According to ωB97M-V//r2SCAN+rVV10, the reaction H* + H* → H2(g) (recombinative desorption) at two bonded surface atoms (Sc-H and N-H) on otherwise clean GaN(10-10) (1.32 nm² cell) (remark: r2SCAN+rVV10 missed its lab check on barriers) has a barrier height of 1.19 eV, a reverse activation barrier measured from the adsorbed final state of 0.36 eV and an overall activation energy, largest rise from any state to a later one, with desorption included of 1.19 eV. According to r2SCAN with a full core hole, an O atom (neighbours Ga at 1.83 Å (which has 4 O), Ga at 1.88 Å (5 O), In at 2.14 Å (5 O)) in a-In–Ga–Zn–O with cation ratio In:Ga:Zn = 1:4:1 (defect-free, quenched sample 2, 1 eV broadening, energy scale calibrated to ZnO's measured peak) (remark: such values missed their lab check; a learned potential made the glass) has a location of the 5th of 5 maxima in the O K-edge absorption cross-section of 545.0 eV. At the r2SCAN level, an O atom (bonded to 1 In and 2 Ga; 3.07 Å from the defect) (the lower in shift of 2 such) at interstitial H (charge -1; as H on metal; nearest metals Ga at 1.5 Å, In at 2.3 Å, Ga at 3.2 Å, In at 3.3 Å and Ga at 3.3 Å) in non-crystalline In-Ga oxide of metal composition In:Ga = 1:1 (remark: not checked against measurements; a learned potential made the glass; usually not the lowest form at this charge; without the cell's charged background, about 0.2 eV higher per unit of positive charge; with the core hole its sign may differ) shows an initial-state O 1s core-level binding energy shift relative to the O average in the defect-free film of -0.29 eV and an initial-state O 1s core-level binding energy shift relative to the same atom in the defect-free structure of 0.19 eV. According to LAK on r2SCAN geometries, an In atom (bonded to 5 O; 3.46 Å from the defect) at an O vacancy holding one H (charge +1; as H on metal; the missing O was bonded to 1 In, 1 Ga and 2 Zn; nearest metals In at 2.0 Å, Zn at 2.1 Å, Zn at 2.3 Å, Ga at 2.5 Å and In at 3.6 Å) in a-In–Ga–Zn–O with cation ratio In:Ga:Zn = 3:2:1 (remark: such values missed their lab check, which had only other elements; a learned potential made the glass; includes a lasting rearrangement of the glass) has a C_Q (e²qQ/h) of ¹¹⁵In of -188 MHz. According to r2SCAN+rVV10, the etch step (*Ge)(*Si)(*SiH)GeF + HF(g) + H2O(g) → (*Ge)(*SiH)GeF2 + *SiH + H2O(g) (HF breaking the Ge-Si back bond, with H2O as the proton's relay) on Si0.5Ge0.5(100)-2×1 with one H saturating the dangling bond of each dimer atom (at the Ge that starts bonded to F at 1.77, Si at 2.40, Si at 2.47 and Ge at 2.44 Å, whose 2.40 Å bond breaks, 1.22 nm² cell) (remark: one random arrangement of the alloy) has a product Ge-F bond length (new bond) of 1.75 Å and a product Si-H bond length (new bond) of 1.49 Å. At the DD-r2SCAN level, a F_i-C_Si pair in 4H-carborundum (on the hexagonal site of Si, net spin 0 μB at charge +1 and 1 μB at charge 0) (remark: one charge is never the lowest (negative U); such values missed their lab check) shows a vertical PL energy, conduction band electron captured by the defect at q = +1 of 0.90 eV, an E_opt (vertical), electron photoionization to the conduction band from charge 0 of 2.18 eV, a classical (Franck-Condon) emission energy for radiative hole capture at charge 0 of 1.32 eV and a vertical photoionisation energy for hole release from charge state +1 of 2.60 eV. At the PBEsol on HSE06 geometries level, the Br_O defect in monoclinic hafnium(IV) oxide (P21/c, monoclinic) (charge 0, spin 1/2, on the O site with 3 Hf at a mean 2.08 Å, about C1 symmetry, nucleus: Hf with 7 O at 2.05 to 2.24 Å, 3.47 Å from the atom with the most spin) (remark: hardly checked against measurements for such a metal; the orbital term is left out, and may be large; the isotropic part lacks core polarization) shows a ¹⁷⁷Hf isotropic hyperfine parameter a_iso of 6.38 MHz and a ¹⁷⁷Hf anisotropic hyperfine parameter b (A∥ = a + 2b) of -0.40 MHz. According to RPBE on r2SCAN geometries, lanthanum diffusion by exchange with a vacancy in gold dialuminide (Fm-3m, cubic) (on Al's site, paired with a vacancy of Al) (remark: not checked against measurements; an upper bound; activation energies built on it missed their lab check) has a migration energy for three-dimensional diffusion of 1.25 eV. At the optB88-vdW//rev-vdW-DF2 level, the reaction CCHCHCHO* → CHCHCHC* + O* on Pt(111) (remark: the same calculation in rev-vdW-DF2 missed its lab check) shows an energy barrier for the surface reaction from the adsorbed initial state of 1.55 eV. According to optB86b-vdW on r2SCAN geometries, Ru_i migration in niobium disilicide (P6222, hexagonal) (remark: not checked against measurements) has a migration energy along [001] of 1.75 eV, a migration energy for three-dimensional diffusion of 1.84 eV and a highest saddle-point energy along the Ru diffusion path relative to bulk Ru of 4.19 eV. At the r2SCAN level, substitutional C_Si at the coincidence boundary between B20 CoSi (001) and bcc Ta (110) (one solute atom per 1.15 nm², matched at 6:15 surface cells, rotated by 1°, Ta strained by 2.7% and -3.2%) (remark: this method missed its lab check; an idealized interface, with no sites tried inside the Ta; r2SCAN probably overstates its magnetism; a lower structure may exist; a lower, rearranged form isn't counted; may not be fully relaxed; the host has moments that may be an artifact; the interface was relaxed in a higher electronic state; the conductor would break within itself first) shows a Rice-Wang strengthening energy per solute atom (positive = strengthening, negative = embrittling), solute remaining on the CoSi surface of 1.57 eV and a change in interfacial work of separation ΔW_sep per area, solute on the CoSi side after fracture of 0.22 J/m2. At the ωB97M-V//r2SCAN+rVV10 level, the ligand transfer F* + SiHCl(CH3)2 → Cl* + SiHF(CH3)2, which hands Cl to the added Zn atom (originally bonded to 5 F) on ZnF2(110) + 1 ZnF2 unit (1.65 nm² cell) (remark: not checked against measurements) shows a pre-reaction adsorption energy, negative for a bound state of -1.04 eV, a final-state energy before desorption, relative to the separated reactants of -1.54 eV and an E_rxn for the most stable form of the surface found, isolated reactants to isolated products of -0.80 eV. According to PBEsol on HSE06 geometries, a N_i-Y_Al pair in aluminium nitride (charge +2, spin 1/2, about C1 symmetry, nucleus: Al with 5 N at 1.86 to 2.14 Å and 2 Al at 2.61 to 2.62 Å, 1.88 Å from the atom with the most spin) has a ²⁷Al C_Q of 10.2 MHz and a Voronoi atomic spin population ρ of 0.013 electrons. According to rev-vdW-DF2, the elementary step RhCl3* → RhCl2* + Cl* on O-covered Rh(111) with 9.9 preadsorbed O atoms per nm² (1.01 nm² cell) (remark: this method puts whole depositions too far uphill; the layer rearranges into a higher form than its reference, and a lower one may exist; the search may have missed a lower arrangement of the layer) has a reaction energy for separately adsorbed reactants and products of 0.36 eV. At the r2SCAN level, Zn_i migration in rutile germanium(IV) oxide (P42/mnm, tetragonal) (path: the lowest for long-range travel along one line, charge +2) (remark: not checked against measurements) shows an activation energy for migration of 0.06 eV, an activation volume for migration (positive when the barrier increases with pressure) of 0.2 Å3, a rate of change of the diffusion barrier with equibiaxial tensile strain in the (001) plane of 0 meV/% and a slope of the hopping barrier versus tensile strain for uniaxial loading along [100] of 0 meV/%. At the HSE06 ΔSCF on r2SCAN geometries level, an O atom (of a hydroxyl; neighbours In at 2.12 Å (which has 6 O), In at 2.24 Å (4 O), In at 2.50 Å (6 O); H at 1.003 Å; 1.0 Å from the defect) at interstitial H (charge -1; as a hydroxyl; nearest metals Zn at 2.4 Å, In at 2.6 Å, In at 2.9 Å, In at 3.0 Å and In at 3.0 Å) in non-crystalline In-Zn oxide of metal composition In:Zn = 5:1 (remark: a learned potential made the glass; the structure isn't a minimum in HSE06; it may ionize in a larger cell; metals trap two of the electrons, and in HSE06 such forms are almost never as stable as charge +1; includes a lasting rearrangement of the glass; without the cell's charged background, about 0.2 eV higher per unit of positive charge) shows a XPS chemical shift ΔE_b of the O 1s level relative to its mean in the defect-free film of 0.88 eV.